crystal  space group  case  functional  remark  result
C12H16CaK2N12O16  C2/m, #12  Ca-on-K antisite (Ca_K), in equilibrium with the phases into which the crystal would decompose  r2SCAN+rVV10 with HSE06 band edges  further charges may be stable  defect formation enthalpy with the Fermi energy at midgap 1.23 eV
V2CrIrN  P4/mmm  -  r2SCAN+SOC  -  orbital magnetic moment of vanadium with spins along c -0.001 μB; orbital magnetic moment of chromium with spins along c 0.054 μB; orbital magnetic moment of iridium with spins along c 0.013 μB; mL(Ir) with spins along the a direction 0.016 μB
Al2 O6 W1  P42/mnm, #136  -  r2SCAN+SOC  -  ratio of electrical conductivity to relaxation time at 900 K without doping 2.3e-05 ×10¹⁸ per Ω m s
Cl1 Mo1 Na3 O4  P4/nmm, #129  at 300 K  DFT-r2SCAN  -  anharmonic linewidth/frequency (heat-capacity-weighted, %) 5.3
monoclinic TiO  -  -  r2SCAN+U  -  magnetization M 0.0 μB per atom
orthorhombic La2CuO4  -  -  DFT-r2SCAN  -  Weiss temperature θW -229 K
Au1 Mg2 Zn1  P4/mmm, #123  -  DFT-r2SCAN  -  Vzz(Au) -3.31 ×10²¹ V/m²; EFG asymmetry (Au) 0.08
Co1 P1 V1  Pnma, #62  -  DFT-r2SCAN  The state that began with all its spins parallel has moments of quite other sizes, and lies 33 meV per spin above this order in r2SCAN, which is far less than in the model. So its spins don't follow the model, and none of these values can be relied on  Weiss temperature θW -252 K; bandwidth of spin-wave excitations 170 meV; maximum spin wave speed c_max 40 km/s
mullite-type Bi2Al4O9  -  substitutional Fe on the Al site (Fe_Al), site 4e at 0 0 0.26, in the growth that favours it most  r2SCAN with HSE06 band edges  -  formation energy in the +2 charge state with the Fermi level at the valence band maximum -1.77 eV; formation energy in the +1 charge state with the Fermi level at the valence band maximum -1.03 eV; formation energy in the 0 charge state with the Fermi level at the valence band maximum 0.35 eV
Cl2 F2 Fr2 Hg1  I4/mmm, #139  -  r2SCAN+rVV10  -  Vzz(Hg) -25.3 ×10²¹ V/m²; EFG asymmetry (Hg) 0.00; Hg quadrupolar coupling magnitude 236 MHz; highest Hg NQR frequency 118 MHz
Au1 Pd3 Zn8  C2/m, #12  -  DFT-r2SCAN  -  Vzz(Au) -16.9 ×10²¹ V/m²; EFG asymmetry (Au) 0.01; Au quadrupolar coupling magnitude 224 MHz; highest Au NQR frequency 112 MHz
Li2SeO4·H2O  P21  -  DFT-r2SCAN  -  H RMS displacement per axis at 0 K 0.158 Å
amorphous Sb23Si6Se71  -  -  r2SCAN+D3  a learned potential made the glass; the network and its density may be an artifact of the potential  calculated bandgap energy with band tails omitted 1.665 eV
Br7 Cr3 Se1  P3m1, #156  -  r2SCAN+SOC  -  orbital magnetic moment of selenium with spins along c 0.009 μB; mL(Se) with spins along the a direction 0.011 μB
Hf2 O7 Sr3  Ccce, #68  hole-type charge carriers  r2SCAN+SOC  -  peak thermoelectric power factor per relaxation time at room temperature 10 ×10¹⁰ W/(m K² s); peak thermoelectric power factor per relaxation time at 600 K 21 ×10¹⁰ W/(m K² s); peak thermoelectric power factor per relaxation time at 900 K 25 ×10¹⁰ W/(m K² s)
Cr1 Mn3 W2  R-3m, #166  -  DFT-r2SCAN  -  Weiss temperature θW -1430 K